Calculated properties

- cubic Ba2RuInO6 [Fm-3m, cubic], Hg_In center, 1 of 4 replaced: TM (remark: not the ground state; doubtful: it includes the strain energy of another functional's geometry) substitution energy 4.39 eV
- Mo4S5SeTe2 [Pm], neutral Li interstitial, 24-atom cell: rVV10 calculated widest gap near the Fermi level 0.533 eV, calculated gap between filled and empty levels 0.000 eV
- BaSr3Pd2Au [R3m]: PET-OMAD-S (machine-learned potential) shear modulus (Hill average) 14.90 GPa, Young's modulus (Hill average) 38.50 GPa, highest zone-centre vibration of the computed cell 127.4 cm⁻¹, energy of mixing from Sr4Pd2Au and Ba4Pd2Au in the R-3m structure -1.264 meV/atom, Poisson's ratio (Hill average) 0.292, longitudinal speed of sound in a polycrystal 2.808 km/s
- hexagonal Sc3AgAl3Ge2 [P-62m, hexagonal]: PET-OMat-S (machine-learned potential) lowest optical phonon at the zone centre (negative if imaginary) 94.00 cm⁻¹
- 4H-Ge, Cl_Ge center (site 2 of 2), 1 of 72 replaced: PBEsol (remark: doubtful) substitution energy 1.35 eV
- cubic YRuIn3 [Pm-3m, cubic], Co_Ru center, 1 of 6 replaced: r²SCAN density of states within about 0.4 eV of the Fermi level 0.435 states/eV per atom
- trigonal NbWAl10 [P312, trigonal], Si_Al center (site 2 of 5), 1 of 40 replaced: PBEsol density of states within about 0.4 eV of the Fermi level 0.314 states/eV per atom
- trigonal NiSiP2 [P3m1, trigonal], (11-20) slab, 8.6 Å thin film: r²SCAN+rVV10 surface energy 1.17 J/m2
- tetragonal Ag6InAl [P4/mmm, tetragonal], V_Al× center, 32 atoms/cell: HSE06 density of states within about 0.4 eV of the Fermi level 0.271 states/eV per atom
- CaLa2Pd3 [P4/mmm], Y substituting for La, 1 in 8: HSE06 substitution energy -0.24 eV
- Ti4WMn5 [P4/mmm]: MACE-MPA-0 (machine-learned potential) energy of formation -0.28 eV/atom
- rhombohedral Ba2La2CoTe2O12 [R-3, rhombohedral], V_O× center (next to 1 Co and 1 Te), 38 atoms/cell: PBEsol net spin moment of the cell 6 μB, largest spin moment on one atom 2.451 μB
- orthorhombic KScRu2O6 [Imm2, orthorhombic]: PBEsol density of states within about 0.4 eV of the Fermi level 0.694 states/eV per atom, spin polarisation near the Fermi level 1.01 %, largest spin moment on one atom 0.094 μB
- A15 Ta3Sn, Ir_Sn center, 1 of 8 replaced: optPBE-vdW density of states within about 0.4 eV of the Fermi level 0.946 states/eV per atom
- monoclinic Sc4PSe2S [P2/m, monoclinic], P_Se× center (site 1 of 2), 32 atoms/cell: rMS-RPBEl density of states within about 0.4 eV of the Fermi level 0.429 states/eV per atom
- hexagonal Zr3Ti3Sn2Si [P-62m, hexagonal], Hf_Zr center, 1 of 9 replaced: PBEsol substitution energy 0.26 eV
- tetragonal Sr2MgAg3Bi4 [P-4m2, tetragonal]: TASK density of states within about 0.4 eV of the Fermi level 0.108 states/eV per atom
- hexagonal CeSn [P6_3/mmc, hexagonal], (10-10) slab, 15.1 Å thin film: r²SCAN density of states within about 0.2 eV of the Fermi level 2.388 states/eV per atom
- tetragonal Ce2PtRh5B2 [I4/mmm, tetragonal]: PBEsol energy of formation -0.72 eV/atom
- cubic B4AsP3 [P-43m, cubic]: GFN1-xTB (tight binding) mean electron mass 0.44 m_e
- monoclinic Hf2ZrTiSe8 [C2/m, monoclinic], ultrathin sheet, 2 ML: rev-vdW-DF2 (remark: doubtful: the gap is so narrow that the bands may be crossed or inverted) calculated smallest direct gap 0.118 eV
- rhombohedral Na3TeF [R-3m, rhombohedral], As_Te center, 1 of 7 replaced: PBEsol net spin moment of the cell 1 μB, largest spin moment on one atom 0.218 μB
- Ga2Al3N2P3 [P1]: r²SCAN lattice constant a 3.560 Å, lattice constant b 4.929 Å, lattice constant c 9.576 Å
- cubic Mn8N [Fm-3m, cubic]: PBEsol+DMFT largest lasting moment of a d shell in the paramagnet 1.208 μB, largest instantaneous moment of a d shell 2.454 μB, mass enhancement of the quasiparticles 1.939
- rhombohedral NaLiMn2Cl6 [R3, rhombohedral]: SevenNet-0 (machine-learned potential) bulk modulus 21 GPa
- YZr5N6 [C2/m], neutral Zr vacancy (site 3 of 3), 36-atom cell, from the pure elements: WC (remark: doubtful: it includes the strain energy of another functional's geometry) defect formation energy 3.86 eV
- rhombohedral InGa3PAs3 [R3m, rhombohedral], Cd_In center, 1 of 4 replaced: r²SCAN (remark: doubtful: the moment doesn't fit the electron count, so bands are partly filled on this k-mesh) net spin moment of the cell 0.556 μB, largest spin moment on one atom 0.086 μB
- delafossite CuInO2, Au_Cu center, 1 of 7 replaced: HSE06 (remark: doubtful: it includes the strain energy of another functional's geometry) substitution energy 0.87 eV
- hexagonal TiIrP [P-62m, hexagonal], (10-10) slab, 16.1 Å thin film: PET-OMat-S (machine-learned potential) surface energy 2.04 J/m2
- spinel MnFe2O4, Ru_Fe center, 1 of 8 replaced: PBEsol (remark: doubtful: the cell isn't fully relaxed) substitution energy 1.66 eV
- HfVGa, (100) thin film, roughly 9 angstroms thick, using the ordered phase's crystallographic axes, outermost gallium atoms replaced by indium: HSE12s calculated band gap 0.00 eV
- hexagonal TaMo3C2N2 [P-6m2, hexagonal]: PET-OMAD-S (machine-learned potential) shear modulus (Hill average) 212.8 GPa, Young's modulus (Hill average) 525.6 GPa, elastic constant C11 563.5 GPa, elastic constant C12 187.6 GPa, elastic constant C13 186.6 GPa, elastic constant C33 751.9 GPa